When CdPt2Ru3O12 [Cmmm] is calculated with r²SCAN, the net magnetic moment is 0.00 μB/atom.

When wurtzite CdS is calculated with r²SCAN+rVV10, the net magnetic moment is 0.00 μB/atom.

We ran r²SCAN+rVV10 on PaRu₂In intermetallic [Fm-3m, No. 225] and found that its net magnetic moment is 0.00 μB/atom.

When the magnesium gold fluoride MgAu₂F₈ [P2₁/c, No. 14] is calculated with r²SCAN, the net magnetic moment is 0.00 μB/atom.

We ran r²SCAN on RhNi₂Sb₂Te₂ [P-3m1, No. 164] and found that its net magnetic moment is 0.00 μB/atom.

We ran r²SCAN on GaTi₂GeC [Pnma, No. 62] and found that its net magnetic moment is 0.00 μB/atom.

We ran r²SCAN on Zr₃C₂O₂ [R-3m, No. 166] and found that its net magnetic moment is 0.00 μB/atom.

We ran HSEsol on PtMg₇Ag₁₆Si₈Se₃₂ [P-42m, No. 111] and found that its net magnetic moment is 0.00 μB/atom.

When Pb2Ta2O7 [C2] is calculated with r²SCAN+rVV10, the net magnetic moment is 0.00 μB/atom.

When Hf₃OsAu₂Al intermetallic [Cmcm, No. 63] is calculated with r²SCAN, the net magnetic moment is 0.00 μB/atom.

We ran r²SCAN on Zr3FeSb3 [Cmc21] and found that its net magnetic moment is 0.00 μB/atom.

When BaAuC8 [C2/m] is calculated with r²SCAN+rVV10, the net magnetic moment is 0.00 μB/atom.